DFT results

compound	method	remark	ideal work of separation (W_sep) [J/m2]	adhesion work (no more than twice the surface energy of the metal) [J/m2]	Young–Dupré contact angle [degrees]
Ag(001) on ZnTiO3(10−14) (ilmenite structure)	r²SCAN+rVV10	this method failed a lab check: a work of adhesion's change between two substrates	0.81	0.81	112